Relaxed structures from a DFT study of these cases:
- an N dangling bond (backed by two Si) with Se in place of the N near the interface of Si3N4 on the polar faces of Al0.25Ga0.75N
- an N dangling bond (backed by two Si) near the interface of Si3N4 on the polar faces of Al0.25Ga0.75N

They can include metastable forms and reference structures, such as a clean host or a free molecule. Learned potentials proposed many of the starting structures, and made any amorphous part.

A periodic cell (Al20Ga55H20N145SeSi50), relaxed in HSE06:
291
Lattice="11.4786 0 0 -0.4415 11.4701 0 -0.3003 -0.2072 23.7841" pbc="T T T"
H 7.302 10.308 0.018
N 10.203 1.205 0.47
N 0.046 6.635 0.536
N 9.18 4.412 0.679
N 6.996 1.984 0.799
N 3.837 2.718 0.829
N 0.756 3.525 0.836
N 6.092 5.029 0.765
N 2.128 8.903 0.842
N 10.567 9.684 0.825
N 4.309 11.079 0.767
N 8.309 7.374 0.92
N 5.248 8.044 0.913
N 1.64 0.419 0.954
N 3.104 5.809 0.962
N 7.475 10.423 1.005
Ga 8.749 2.501 1.24
Ga 10.145 7.86 1.331
Al 9.256 10.972 1.314
Ga 6.543 0.276 1.417
Ga 3.367 0.896 1.431
Al 0.41 1.681 1.353
Ga 5.692 3.193 1.395
Ga 10.958 4.875 1.393
Ga 7.837 5.575 1.441
Ga 1.793 7.054 1.373
Al 0.843 10.192 1.419
Ga 2.583 4.097 1.455
Al 4.768 6.271 1.453
Ga 6.992 8.633 1.543
Ga 3.904 9.333 1.491
N 8.795 2.516 3.249
N 9.231 10.939 3.232
N 0.361 1.757 3.269
N 10.967 4.848 3.306
N 10.105 7.842 3.291
N 0.864 10.077 3.326
N 6.529 0.205 3.366
N 3.496 0.956 3.378
N 5.664 3.322 3.354
N 2.578 4.055 3.401
N 7.829 5.548 3.364
N 4.829 6.33 3.373
N 1.736 7.114 3.369
N 3.899 9.323 3.416
N 6.951 8.614 3.45
Ga 1.689 0.447 3.911
Ga 10.101 1.243 3.937
Ga 7.001 2.013 3.921
Ga 9.206 4.287 3.946
Al 3.043 5.83 3.916
Ga 10.55 9.648 3.926
Ga 3.905 2.756 3.984
Ga 0.806 3.521 3.961
Al 6.091 5.056 3.971
Ga -0.03 6.609 3.988
Ga 8.334 7.342 3.974
Al 5.217 8.08 4.009
Al 2.141 8.855 3.994
Ga 7.456 10.436 3.963
Ga 4.347 11.144 4.03
N 2.998 5.842 5.845
N 1.695 0.459 5.886
N 10.099 1.225 5.89
N 6.989 1.956 5.894
N 3.894 2.749 5.925
N 0.776 3.542 5.915
N 9.253 4.298 5.897
N 6.107 5.042 5.856
N -0.03 6.557 5.938
N 8.337 7.36 5.91
N 5.192 8.128 5.888
N 2.164 8.85 5.896
N 10.538 9.65 5.877
N 7.424 10.455 5.914
N 4.369 11.128 5.981
Al 6.548 0.211 6.524
Ga 8.762 2.495 6.505
Ga 5.668 3.256 6.524
Ga 2.569 4.05 6.518
Al 10.985 4.8 6.517
Ga 7.874 5.557 6.49
Ga 4.772 6.319 6.508
Al 1.722 7.092 6.489
Ga 10.117 7.872 6.527
Ga 6.975 8.644 6.494
Al 3.894 9.363 6.518
Ga 0.833 10.145 6.544
Ga 9.212 10.914 6.536
Ga 3.453 0.963 6.558
Ga 0.388 1.736 6.551
N 6.535 0.212 8.428
N 8.757 2.496 8.447
N 10.993 4.787 8.413
N 7.826 5.552 8.427
N 1.723 7.09 8.381
N 6.941 8.626 8.437
N 3.92 9.324 8.408
N 3.422 0.998 8.521
N 0.418 1.698 8.523
N 5.629 3.279 8.481
N 2.609 4.005 8.48
N 4.822 6.313 8.466
N 10.112 7.907 8.468
N 0.846 10.188 8.518
N 9.212 10.908 8.486
Ga 9.201 4.305 9.012
Al 6.1 5.029 9.035
Ga -0.041 6.596 9.028
Ga 8.315 7.366 8.995
Al 5.221 8.086 9.021
Ga 10.09 1.228 9.097
Ga 6.977 1.994 9.081
Al 3.896 2.755 9.098
Ga 0.841 3.513 9.128
Ga 3.02 5.811 9.088
Ga 2.152 8.852 9.106
Ga 7.426 10.405 9.076
Ga 4.308 11.129 9.056
Al 1.717 0.45 9.164
Ga 10.56 9.689 9.187
N 9.193 4.306 10.936
N 6.118 4.995 10.925
N 8.344 7.396 10.898
N 5.208 8.079 10.91
N 10.071 1.284 11.037
N 3.899 2.762 11
N 2.96 5.836 11.036
N -0.026 6.627 10.958
N 7.428 10.407 11.038
N 4.259 11.039 10.995
N 1.686 0.448 11.09
N 7.033 1.974 11.052
N 0.812 3.495 11.129
N 2.173 8.797 11.075
N 10.557 9.749 11.206
Al 8.787 2.565 11.547
Ga 10.955 4.854 11.534
Ga 7.855 5.63 11.517
Ga 6.461 0.159 11.581
Al 0.349 1.704 11.644
Ga 5.669 3.226 11.623
Ga 4.78 6.265 11.553
Ga 10.094 7.896 11.602
Ga 6.979 8.593 11.557
Al 3.923 9.257 11.598
Ga 3.476 0.961 11.698
Al 1.663 7.063 11.679
Ga 2.598 4.053 11.78
Ga 9.128 11.021 11.751
Ga 0.941 10.11 11.863
H 0.233 1.522 13.224
H 3.727 1.117 13.284
N 8.961 2.926 13.35
N 6.082 -0.009 13.409
N 8.075 5.793 13.404
N 6.97 8.279 13.447
N 10.759 5.182 13.495
N 5.005 6.09 13.451
N 9.986 7.811 13.496
N 4.05 8.67 13.549
N 1.377 7.141 13.553
N 5.557 3.125 13.726
N 2.928 4.274 13.661
N 9.018 -0.004 13.794
N 1.576 9.818 13.81
H -0.053 4.517 13.906
Si 9.097 4.558 13.871
H 4.255 9.604 13.939
H 6.521 3.381 13.967
Si 8.387 7.41 13.997
Si 5.484 7.603 14.038
Si -0.23 6.838 14.129
Si 4.535 4.641 14.211
H 0.407 2.668 14.323
Si 2.378 8.331 14.313
H 9.315 10.975 14.346
Si 5.596 1.327 14.434
Si 6.951 11.171 14.468
Si 8.825 1.728 14.564
N 0.524 3.395 15.039
N 7.249 1.357 15.123
Si 2.159 3.911 15.134
Si 0.908 10.592 15.107
N 1.535 0.797 15.367
N 10.684 10.636 15.523
N 10.11 1.813 15.749
N 3.353 2.747 15.71
N 5.688 7.649 15.749
N 8.459 7.852 15.71
N 4.655 0.472 15.763
N 6.585 10.174 15.782
N 4.695 4.834 15.941
N -0.397 6.779 15.876
Se 8.5 4.332 15.989
N 2.809 8.044 16.005
Si -0.084 0.791 16.12
Si 3.023 1.181 16.14
Si 10.606 3.426 16.083
N 1.945 5.264 16.254
Si 7.033 8.587 16.289
Si 4.375 7.932 16.743
N 1.288 10.02 16.748
Si 4.526 3.346 16.837
Si 9.79 7.563 16.758
Si 5.272 10.87 16.77
H 6.402 2.051 16.913
Si 0.495 5.763 17.018
Si 3.44 5.401 17.055
Si -0.365 10.192 17.146
Si 2.515 9.163 17.446
N 4.245 9.579 17.37
N -0.381 4.229 17.484
N 5.682 2.361 17.571
H 6.819 6.079 17.741
N -0.141 0.315 17.847
N 2.589 1.362 17.785
N 10.294 8.916 17.788
N 6.843 0.129 18.026
N 9.428 6.465 18.002
N 4.057 6.708 17.951
N 7.084 8.777 18.005
N 3.497 4.013 18.06
H 2.04 0.623 18.195
N 0.621 6.764 18.448
H 8.734 2.178 18.593
Si 7.956 6.008 18.673
Si 7.37 10.371 18.726
Si 2.678 2.737 18.795
Si 10.077 3.919 18.927
Si 5.904 1.29 19.005
N 9.675 2.232 18.968
N 8.377 4.449 19.239
N 2.127 8.856 19.186
Si 10.373 0.697 19.265
Si 10.593 6.547 19.26
N 8.98 10.69 19.349
Si 10.112 9.313 19.486
Si 6.513 8.134 19.571
Si 4.286 6.288 19.672
N 4.986 -0.058 19.808
N 1.314 3.042 19.832
Si 1.624 7.276 19.791
N 10.958 5.001 19.946
N 3.83 2.299 19.968
N 5.434 4.916 20.03
N 2.58 5.87 20.134
N 7.511 6.88 20.12
N 4.904 7.935 20.118
N 6.407 2.496 20.218
N 9.915 7.806 20.206
N 6.649 9.765 20.169
Si 7.112 4.067 20.307
N 2.148 0.332 20.359
N -0.013 9.908 20.423
Si 1.728 10.075 20.418
Si 1.147 4.671 20.477
Si 4.903 3.376 20.608
Si 4.792 9.749 20.649
Si 3.781 0.741 20.652
Si 1.135 1.609 20.907
H -0.371 10.718 20.943
N 10.996 0.945 20.994
Si 8.699 7.395 21.335
N 0.712 7.371 21.404
H 0.164 8.229 21.351
N 3.147 9.897 21.516
Si 7.267 10.105 21.768
N 8.378 0.29 22.015
N 7.349 4.329 22.044
N 0.788 4.836 22.191
N 9.552 6.039 22.219
N 8.2 8.76 22.193
H 7.573 0.841 22.331
N 4.075 0.948 22.33
N 4.512 3.648 22.264
N 5.537 10.159 22.252
Si 9.818 1.263 22.372
N 1.673 2.302 22.397
N 10.115 3.043 22.382
H 5.459 6.143 22.397
Si -0.159 6.244 22.495
Si 8.963 4.414 22.691
Si 5.764 4.754 22.794
Si 4.057 10.834 22.801
Si 3.426 2.418 22.893
Si 0.374 3.355 22.897
H 1.895 8.683 23.606
H 10.216 9.459 23.587
H 7.953 7.331 23.695
H 4.979 7.887 23.678

A periodic cell (Al20Ga55H20N145SeSi50, charge -1, net moment 1 μB), relaxed in HSE06:
291
Lattice="11.4786 0 0 -0.4415 11.4701 0 -0.3003 -0.2072 23.7841" pbc="T T T"
H 7.31 10.312 0.019
N 10.201 1.207 0.469
N 0.045 6.635 0.529
N 9.176 4.416 0.676
N 6.994 1.985 0.803
N 3.83 2.718 0.827
N 0.754 3.529 0.826
N 6.089 5.031 0.769
N 2.127 8.904 0.844
N 10.567 9.685 0.826
N 4.307 11.079 0.768
N 8.309 7.376 0.918
N 5.248 8.045 0.915
N 1.639 0.419 0.957
N 3.103 5.811 0.962
N 7.476 10.424 1.007
Ga 8.749 2.502 1.235
Al 0.408 1.685 1.347
Ga 10.145 7.86 1.328
Al 9.257 10.975 1.315
Ga 6.541 0.276 1.415
Ga 3.367 0.897 1.43
Ga 5.687 3.195 1.392
Ga 10.955 4.877 1.387
Ga 7.836 5.576 1.439
Ga 1.79 7.054 1.37
Al 0.842 10.193 1.421
Ga 2.58 4.098 1.452
Al 4.767 6.271 1.454
Ga 6.993 8.634 1.543
Ga 3.905 9.334 1.493
N 8.797 2.517 3.248
N 9.234 10.939 3.233
N 0.363 1.76 3.266
N 10.969 4.849 3.303
N 10.108 7.842 3.29
N 0.867 10.077 3.328
N 6.532 0.205 3.366
N 3.499 0.957 3.379
N 5.665 3.323 3.353
N 2.579 4.057 3.401
N 7.831 5.549 3.364
N 4.831 6.33 3.374
N 1.738 7.114 3.369
N 3.903 9.322 3.419
N 6.954 8.614 3.451
Ga 1.691 0.45 3.913
Ga 10.104 1.245 3.938
Ga 7.003 2.014 3.922
Ga 9.209 4.288 3.947
Al 3.046 5.83 3.92
Ga 10.552 9.648 3.93
Ga 3.908 2.757 3.987
Ga 0.808 3.523 3.962
Al 6.094 5.056 3.973
Ga -0.028 6.608 3.991
Ga 8.337 7.342 3.977
Al 5.221 8.079 4.014
Al 2.144 8.854 3.997
Ga 7.459 10.436 3.968
Ga 4.35 11.145 4.033
N 3.006 5.841 5.848
N 1.7 0.461 5.887
N 10.104 1.226 5.889
N 6.994 1.957 5.895
N 3.902 2.751 5.928
N 0.782 3.543 5.916
N 9.26 4.299 5.896
N 6.115 5.041 5.857
N -0.024 6.557 5.939
N 8.344 7.358 5.911
N 5.2 8.126 5.892
N 2.171 8.85 5.897
N 10.542 9.649 5.88
N 7.43 10.454 5.918
N 4.375 11.128 5.982
Al 6.556 0.212 6.531
Ga 8.769 2.497 6.513
Ga 5.677 3.258 6.536
Ga 2.575 4.05 6.527
Al 10.991 4.8 6.524
Ga 7.882 5.555 6.5
Ga 4.782 6.316 6.52
Al 1.729 7.091 6.495
Ga 10.121 7.871 6.538
Ga 6.984 8.641 6.507
Al 3.902 9.361 6.523
Ga 0.838 10.145 6.549
Ga 9.219 10.916 6.544
Ga 3.459 0.965 6.563
Ga 0.391 1.738 6.56
N 6.547 0.212 8.432
N 8.765 2.497 8.449
N 11.002 4.786 8.415
N 7.84 5.547 8.43
N 1.735 7.09 8.383
N 6.956 8.62 8.446
N 3.931 9.322 8.409
N 3.432 1 8.52
N 0.423 1.699 8.527
N 5.642 3.282 8.491
N 2.618 4.004 8.486
N 4.84 6.308 8.477
N 10.117 7.906 8.475
N 0.855 10.188 8.517
N 9.22 10.911 8.491
Ga 9.212 4.304 9.036
Ga -0.031 6.594 9.039
Ga 8.324 7.351 9.025
Al 5.233 8.084 9.032
Ga 10.092 1.232 9.117
Ga 6.992 1.995 9.099
Al 3.909 2.757 9.109
Ga 0.848 3.515 9.146
Al 6.125 5.028 9.066
Ga 3.032 5.811 9.098
Ga 2.162 8.853 9.114
Ga 7.437 10.402 9.088
Ga 4.318 11.129 9.059
Al 1.725 0.451 9.166
Ga 10.567 9.691 9.198
N 9.215 4.3 10.947
N 8.356 7.371 10.926
N 5.221 8.077 10.916
N 3.918 2.763 11.005
N 6.157 4.993 10.957
N 2.979 5.837 11.041
N -0.01 6.631 10.957
N 7.438 10.4 11.043
N 4.268 11.039 10.991
N 1.696 0.447 11.082
N 10.072 1.29 11.053
N 7.049 1.971 11.062
N 0.825 3.492 11.139
N 2.187 8.801 11.076
N 10.565 9.755 11.207
Ga 6.47 0.157 11.585
Al 8.798 2.581 11.601
Ga 10.962 4.858 11.576
Ga 7.906 5.601 11.623
Ga 4.804 6.26 11.563
Ga 10.107 7.898 11.612
Ga 6.996 8.582 11.57
Al 3.938 9.258 11.605
Ga 3.484 0.961 11.699
Al 0.358 1.698 11.651
Ga 5.689 3.223 11.652
Al 1.678 7.065 11.683
Ga 2.612 4.052 11.792
Ga 9.131 11.026 11.778
Ga 0.949 10.114 11.871
H 0.248 1.457 13.22
H 3.712 1.111 13.282
N 6.069 -0.025 13.405
N 8.931 2.941 13.395
N 10.825 5.209 13.492
N 8.174 5.77 13.503
N 5.031 6.087 13.456
N 1.401 7.164 13.549
N 10.01 7.845 13.5
N 6.988 8.26 13.452
N 4.066 8.676 13.553
N 5.577 3.119 13.737
N 2.96 4.275 13.66
N 9.007 -0.019 13.791
N 1.582 9.84 13.81
H 0.039 4.564 13.896
H 4.284 9.609 13.937
H 6.538 3.375 14.004
Si 8.419 7.404 14.017
Si 5.5 7.596 14.048
Si 9.16 4.52 14.122
Si -0.211 6.851 14.116
Si 4.558 4.639 14.22
H 0.484 2.631 14.288
Si 2.389 8.353 14.311
Si 5.598 1.315 14.445
H 9.308 10.977 14.354
Si 6.943 11.148 14.462
Si 8.796 1.734 14.588
N 0.594 3.339 15.018
N 7.23 1.309 15.135
Si 2.182 3.892 15.128
Si 0.901 10.614 15.106
N 1.548 0.809 15.376
N 10.678 10.682 15.515
N 10.088 1.848 15.74
N 3.392 2.742 15.71
N 8.467 7.885 15.712
N 4.651 0.454 15.764
N 5.685 7.644 15.76
N 6.572 10.161 15.782
Si 10.526 3.528 15.886
N 4.677 4.851 15.949
N -0.403 6.804 15.861
N 2.806 8.056 16.002
Si -0.087 0.853 16.111
Si 3.036 1.183 16.146
Se 8.061 4.195 16.128
N 1.927 5.252 16.251
Si 7.031 8.584 16.294
Si 4.367 7.933 16.747
N 1.275 10.026 16.743
Si 4.54 3.359 16.843
Si 9.791 7.584 16.752
Si 5.269 10.865 16.771
H 6.397 2.057 16.932
Si 0.459 5.751 16.985
Si 3.415 5.401 17.053
Si -0.379 10.225 17.133
N 10.982 4.267 17.366
Si 2.502 9.17 17.439
N 4.238 9.578 17.382
N 5.665 2.345 17.586
N -0.145 0.34 17.842
N 2.6 1.356 17.792
H 6.738 6.144 17.781
N 10.295 8.938 17.781
N 6.841 0.123 18.029
N 9.391 6.489 17.983
N 4.031 6.711 17.951
N 7.078 8.78 18.009
N 3.494 4.015 18.062
H 1.997 0.641 18.168
H 8.859 2.137 18.262
N 0.594 6.755 18.43
Si 7.92 6.013 18.644
Si 7.369 10.37 18.728
Si 2.676 2.736 18.791
Si 10.016 3.924 18.825
N 9.63 2.228 18.926
Si 5.915 1.287 19.009
Si 10.353 0.718 19.246
N 8.348 4.472 19.242
Si 10.561 6.535 19.233
N 2.105 8.854 19.18
N 8.976 10.694 19.346
Si 10.111 9.317 19.478
Si 6.504 8.13 19.567
Si 4.263 6.29 19.666
N 4.984 -0.049 19.818
N 1.295 3.036 19.805
Si 1.597 7.271 19.768
N 10.924 4.971 19.886
N 3.796 2.313 19.999
N 5.413 4.924 20.042
N 2.553 5.867 20.118
N 7.503 6.884 20.122
N 4.891 7.938 20.115
N 6.387 2.503 20.227
N 9.911 7.804 20.192
N 6.64 9.764 20.171
Si 7.098 4.074 20.302
N 2.138 0.329 20.361
Si 1.106 4.662 20.438
N -0.025 9.91 20.434
Si 1.716 10.073 20.416
Si 4.887 3.382 20.613
Si 4.785 9.75 20.646
Si 3.769 0.746 20.652
Si 1.123 1.614 20.887
H -0.382 10.727 20.94
N 10.976 0.967 20.975
Si 8.692 7.399 21.32
H 0.148 8.227 21.343
N 0.699 7.371 21.397
N 3.14 9.895 21.515
Si 7.261 10.102 21.766
N 8.369 0.29 22.017
N 7.338 4.333 22.047
N 0.761 4.832 22.16
N 9.546 6.04 22.211
N 8.202 8.762 22.193
H 7.562 0.843 22.319
N 4.062 0.945 22.334
N 4.504 3.65 22.274
N 5.531 10.156 22.255
Si 9.807 1.268 22.358
N 1.659 2.303 22.385
N 10.1 3.044 22.384
H 5.451 6.149 22.407
Si -0.168 6.246 22.48
Si 8.953 4.418 22.682
Si 5.757 4.757 22.794
Si 4.05 10.832 22.797
Si 3.415 2.418 22.887
Si 0.363 3.357 22.882
H 1.895 8.685 23.607
H 10.214 9.46 23.588
H 7.955 7.335 23.693
H 4.979 7.889 23.68

A periodic cell (Al20Ga55H20N145SeSi50, charge -2), relaxed in HSE06:
291
Lattice="11.4786 0 0 -0.4415 11.4701 0 -0.3003 -0.2072 23.7841" pbc="T T T"
H 7.306 10.317 0.018
N 10.199 1.204 0.468
N 0.042 6.632 0.525
N 9.174 4.414 0.675
N 6.992 1.984 0.804
N 3.824 2.716 0.826
N 0.75 3.529 0.818
N 6.086 5.03 0.769
N 2.126 8.902 0.84
N 10.566 9.683 0.822
N 4.306 11.077 0.768
N 8.307 7.375 0.914
N 5.247 8.044 0.913
N 1.638 0.417 0.957
N 3.102 5.81 0.961
N 7.475 10.424 1.006
Ga 8.749 2.501 1.23
Al 0.406 1.684 1.341
Ga 10.144 7.857 1.323
Al 9.256 10.975 1.311
Ga 6.538 0.275 1.414
Ga 3.366 0.896 1.427
Ga 5.683 3.194 1.387
Ga 2.576 4.096 1.447
Ga 10.953 4.876 1.381
Ga 7.833 5.574 1.435
Ga 1.786 7.052 1.365
Al 0.841 10.191 1.418
Al 4.766 6.27 1.452
Ga 6.992 8.634 1.539
Ga 3.904 9.332 1.491
N 8.798 2.517 3.245
N 9.235 10.939 3.23
N 0.364 1.76 3.262
N 10.97 4.849 3.298
N 10.109 7.842 3.286
N 0.868 10.076 3.325
N 6.533 0.205 3.365
N 3.5 0.956 3.377
N 5.666 3.323 3.35
N 2.58 4.057 3.396
N 7.831 5.548 3.36
N 4.832 6.33 3.372
N 1.739 7.114 3.365
N 6.955 8.614 3.447
N 3.904 9.321 3.417
Ga 1.692 0.45 3.912
Ga 10.105 1.245 3.937
Ga 7.004 2.015 3.922
Ga 9.21 4.287 3.946
Al 3.048 5.83 3.918
Ga 10.552 9.647 3.929
Ga 3.909 2.758 3.986
Ga 0.809 3.523 3.961
Al 6.096 5.056 3.972
Ga -0.027 6.608 3.989
Ga 8.338 7.341 3.976
Al 5.224 8.078 4.014
Al 2.146 8.854 3.995
Ga 7.461 10.436 3.968
Ga 4.352 11.145 4.032
N 3.012 5.842 5.844
N 1.703 0.462 5.883
N 10.107 1.227 5.885
N 6.998 1.958 5.893
N 3.907 2.752 5.924
N 0.785 3.544 5.912
N 9.264 4.299 5.891
N 6.12 5.041 5.854
N -0.02 6.559 5.936
N 8.347 7.358 5.907
N 5.205 8.126 5.891
N 2.175 8.851 5.892
N 10.545 9.65 5.876
N 7.434 10.453 5.916
N 4.38 11.128 5.979
Al 6.561 0.213 6.533
Ga 8.773 2.499 6.517
Ga 5.682 3.259 6.54
Ga 2.579 4.05 6.529
Al 10.994 4.8 6.526
Ga 7.887 5.555 6.505
Ga 4.789 6.315 6.525
Al 1.735 7.092 6.493
Ga 10.123 7.873 6.54
Ga 6.99 8.64 6.513
Al 3.907 9.361 6.524
Ga 0.842 10.145 6.549
Ga 9.222 10.918 6.548
Ga 3.463 0.966 6.563
Ga 0.393 1.739 6.562
N 6.554 0.213 8.429
N 8.772 2.501 8.448
N 11.008 4.788 8.412
N 7.849 5.546 8.431
N 1.746 7.093 8.375
N 6.966 8.618 8.449
N 3.94 9.322 8.406
N 3.438 1.002 8.515
N 0.425 1.7 8.523
N 5.651 3.285 8.49
N 2.626 4.005 8.482
N 4.851 6.307 8.479
N 10.118 7.91 8.472
N 0.86 10.187 8.511
N 9.225 10.915 8.491
Ga -0.023 6.6 9.035
Ga 8.332 7.345 9.042
Al 5.242 8.085 9.037
Ga 10.094 1.236 9.131
Ga 7 1.997 9.108
Al 3.918 2.759 9.114
Ga 9.221 4.305 9.054
Al 6.14 5.027 9.084
Ga 3.04 5.812 9.102
Ga 2.17 8.855 9.117
Ga 7.444 10.403 9.097
Ga 4.325 11.131 9.062
Al 1.73 0.453 9.163
Ga 0.854 3.517 9.151
Ga 10.572 9.695 9.206
N 0.006 6.648 10.938
N 8.367 7.359 10.94
N 5.233 8.08 10.916
N 3.931 2.764 11.003
N 9.23 4.298 10.957
N 6.182 4.992 10.972
N 2.992 5.84 11.038
N 7.445 10.4 11.046
N 4.276 11.043 10.987
N 1.701 0.447 11.067
N 10.074 1.296 11.064
N 7.057 1.971 11.06
N 0.838 3.488 11.129
N 2.201 8.809 11.073
N 10.571 9.763 11.205
Ga 6.477 0.162 11.591
Al 0.366 1.698 11.648
Al 8.801 2.591 11.639
Ga 10.979 4.87 11.594
Ga 4.819 6.259 11.566
Ga 10.122 7.9 11.617
Ga 7.01 8.578 11.577
Al 3.951 9.263 11.61
Ga 3.486 0.964 11.698
Ga 5.701 3.221 11.673
Ga 7.939 5.585 11.687
Al 1.688 7.071 11.686
Ga 2.619 4.052 11.794
Ga 9.134 11.031 11.803
Ga 0.958 10.12 11.875
H 0.27 1.428 13.212
H 3.666 1.1 13.275
N 6.067 -0.018 13.405
N 8.867 2.945 13.424
N 10.91 5.252 13.446
N 5.049 6.093 13.452
N 1.431 7.2 13.543
N 10.031 7.866 13.5
N 7.005 8.259 13.456
N 8.215 5.767 13.566
N 4.088 8.691 13.555
N 5.579 3.116 13.74
N 2.978 4.284 13.652
N 9.004 -0.03 13.792
N 1.599 9.868 13.81
H 0.097 4.595 13.862
H 4.316 9.624 13.934
Si 8.447 7.408 14.028
H 6.531 3.379 14.051
Si -0.187 6.847 14.095
Si 5.517 7.598 14.052
Si 4.568 4.65 14.221
H 0.547 2.606 14.266
Si 9.106 4.479 14.307
Si 2.407 8.379 14.308
H 9.305 10.976 14.361
Si 5.612 1.317 14.469
Si 6.944 11.135 14.458
Si 8.769 1.758 14.63
N 0.647 3.313 14.995
Si 2.211 3.893 15.125
Si 0.908 10.631 15.109
N 7.225 1.268 15.165
N 1.558 0.819 15.395
N 10.684 10.7 15.514
N 10.09 1.872 15.745
N 3.427 2.748 15.714
N 8.477 7.91 15.713
N 4.647 0.441 15.762
Si 10.561 3.569 15.783
N -0.4 6.82 15.85
N 5.69 7.639 15.766
N 6.564 10.151 15.782
N 4.621 4.891 15.94
N 2.812 8.065 15.998
Si -0.088 0.877 16.111
Si 3.052 1.194 16.154
Se 7.744 4.119 16.18
N 1.9 5.245 16.253
Si 7.033 8.582 16.297
Si 9.797 7.591 16.744
Si 4.368 7.93 16.747
N 1.275 10.026 16.742
Si 4.577 3.391 16.842
Si 5.27 10.865 16.772
H 6.398 2.091 16.999
Si 0.429 5.746 16.97
Si 3.381 5.408 17.054
Si -0.378 10.233 17.127
N 10.939 4.269 17.322
Si 2.505 9.172 17.436
N 4.241 9.576 17.392
N 5.613 2.304 17.62
N -0.142 0.343 17.846
N 2.605 1.355 17.8
H 6.68 6.189 17.805
N 10.3 8.943 17.779
N 6.838 0.114 18.041
N 9.37 6.492 17.965
N 4.007 6.716 17.954
N 7.078 8.778 18.011
H 1.948 0.668 18.137
N 3.499 4.024 18.064
H 8.904 2.121 18.151
N 0.573 6.747 18.425
Si 7.894 5.994 18.606
Si 7.366 10.362 18.732
Si 2.684 2.74 18.785
Si 9.981 3.915 18.769
N 9.603 2.217 18.893
Si 5.909 1.272 19.023
Si 10.339 0.72 19.233
Si 10.536 6.519 19.218
N 2.094 8.851 19.18
N 8.337 4.477 19.253
N 8.973 10.689 19.348
Si 10.11 9.313 19.473
Si 6.501 8.116 19.56
Si 4.247 6.285 19.661
N 4.979 -0.059 19.835
N 1.292 3.03 19.793
Si 1.579 7.265 19.756
N 10.901 4.949 19.858
N 3.78 2.314 20.017
N 5.401 4.921 20.051
N 2.535 5.863 20.111
N 7.5 6.872 20.114
N 4.887 7.93 20.117
N 6.38 2.497 20.243
N 9.906 7.797 20.183
N 6.634 9.751 20.174
Si 7.089 4.074 20.301
N 2.131 0.32 20.367
Si 1.08 4.653 20.413
N -0.034 9.905 20.444
Si 1.708 10.065 20.419
Si 4.882 3.377 20.618
Si 4.781 9.737 20.648
Si 3.76 0.742 20.654
Si 1.117 1.613 20.873
H -0.39 10.728 20.938
N 10.965 0.973 20.965
Si 8.683 7.389 21.305
H 0.137 8.223 21.343
N 0.69 7.368 21.396
N 3.133 9.883 21.523
Si 7.257 10.088 21.764
N 8.365 0.279 22.019
N 7.329 4.332 22.052
N 0.745 4.826 22.143
N 9.54 6.035 22.208
N 8.201 8.751 22.194
H 7.555 0.835 22.306
N 4.053 0.938 22.339
Si 9.801 1.265 22.346
N 4.499 3.646 22.282
N 5.527 10.144 22.262
N 1.65 2.299 22.379
N 10.088 3.039 22.385
H 5.441 6.149 22.412
Si -0.176 6.242 22.469
Si 8.946 4.416 22.677
Si 5.75 4.756 22.792
Si 4.045 10.824 22.794
Si 3.407 2.414 22.882
Si 0.354 3.353 22.872
H 1.895 8.685 23.604
H 10.212 9.457 23.584
H 7.956 7.338 23.688
H 4.978 7.89 23.678
